Compound & Case & Method & Remark & Result \\
\hline
formation of cyclo[CH$_{2}$CHCHCHCHCH]* and H* from 1,3-cyclohexadiene adsorbed on Mo(111) & chd: 1,3-cyclohexadiene & rev-vdW-DF2 & this method missed its lab check & activation energy from the adsorbed reactant 0.27 eV; transition-state energy referenced to the vapour-phase reactant -2.21 eV \\
BH$_{2}$* dissociation to BH* + H* at the (10-15) surface of ruthenium & - & RPBE//rev-vdW-DF2 & - & activation energy from the adsorbed reactant 0.14 eV \\